Calculated properties

| Crystal | System | Functional | Remark | Result |
|---|---|---|---|---|
| clean TiN(100) | reaction [C4H9O3P]H* + MoOCl4 → [C4H9O3P]MoOCl3* + HCl at a full inhibitor layer of butylphosphonic acid (bound by BuPO3H2 → PC4H10O3* + ½ H2; 5.6 per nm²), less one molecule per cell,, 1.78 nm² cell | r2SCAN+rVV10 | not checked against measurements; the adsorbed precursor is ionized, so this holds only at about one per cell | activation barrier (from the adsorbed state) 0.96 eV |
| amorphous SiO2 with 4.1 OH/nm² | reaction OH* + BuNH2 → C4H10N* + H2O (BuNH2 = butylamine), 1.45 nm² cell | r2SCAN+rVV10 | this method missed its lab check on barriers; a lower path may exist; one patch of a glass that a learned potential made; the slab has a lower form | activation barrier (from the adsorbed state) 1.67 eV; transition-state energy (relative to the separated reactants) 0.35 eV |
| amorphous Si3N4 with 4.3 NH2 and 4.3 NH per nm² | reaction Mo(CO)6 → MoC6O6(NH2)* (in which the surface's Si-N bond parts, with what it took from the surface in brackets), 1.16 nm² cell | rev-vdW-DF2//r2SCAN+rVV10 | r2SCAN+rVV10 missed its lab check on barriers; its edge-sharing tetrahedra may be unusually reactive; one patch of a glass that a learned potential made; the slab has a lower form | activation barrier (from the adsorbed state) 1.45 eV; transition-state energy (relative to the separated reactants) 1.04 eV |
| Si(100)-(2×1), with one H on each dimer atom | etch step (*Si)2(*SiH)SnF + HF(g) + H2O(g) → (*Si)2SnF2 + *SiH2 + H2O(g) (HF breaking the Sn-Si dimer bond, with H2O as the proton's relay; Sn in place of the reacting Si atom), 1.18 nm² cell | HSE06-D3(BJ)//r2SCAN+rVV10 | r2SCAN+rVV10 missed its lab check on barriers | activation barrier (from the adsorbed state) 1.46 eV; transition-state energy (relative to the separated reactants) 0.47 eV; reverse barrier (from the adsorbed products) 1.20 eV |
| amorphous Al2O3 with 7.2 OH per nm² | reaction C3H9OSi* + H2 → C3H10OSi + H* at a full inhibitor layer of (dimethylamino)trimethylsilane (bound by SiMe3(NMe2) + H* → SiC3H9* + C2H7N; 2.7 per nm²), 1.11 nm² cell | HSE06-D3(BJ)//r2SCAN+rVV10 | r2SCAN+rVV10 missed its lab check on layers' densities and losses; one patch of a glass that a learned potential made; the slab has a lower form | activation barrier (from the adsorbed state) 2.01 eV; transition-state energy (relative to the separated reactants) 1.87 eV; reaction energy (from the separated reactants to the adsorbed products) 1.54 eV; reaction energy (from the separated reactants to the separated products) 1.99 eV; desorption energy of the gaseous product 0.45 eV |
| otherwise clean silicon (001)-(2×1) surface whose top atomic layer is germanium | reaction Cl* + H* → HCl(g) (recombinative desorption) at the two atoms of one dimer (Ge-Cl and Ge-H), 2.36 nm² cell | r2SCAN+rVV10 | this method missed its lab check on barriers | activation barrier 1.65 eV; reverse barrier (from the adsorbed products) 0.03 eV; overall barrier (largest rise from any state to a later one, desorption included) 1.96 eV |
| amorphous HfO2 with 6.7 OH/nm² | reaction AlMe3 → AlMe2* + Me* (AlMe3 = trimethylaluminium), 1.19 nm² cell | r2SCAN+rVV10 | this method missed its lab check on barriers; one patch of a glass that a learned potential made | activation barrier (from the adsorbed state) 0.62 eV; transition-state energy (relative to the separated reactants) -1.10 eV |
| chlorine-terminated Ge(111) surface | reaction SiH2Cl2(g) + Cl* → H* + SiHCl3(g) (exchange with a surface group; the two bonds swap partners) at a surface Ge atom, 1.25 nm² cell | r2SCAN+rVV10 | not checked against measurements | activation barrier (from the adsorbed state) 1.88 eV; transition-state energy (relative to the separated reactants) 1.64 eV; reverse barrier (from the adsorbed products) 2.25 eV; overall barrier (largest rise from any state to a later one, desorption included) 1.88 eV |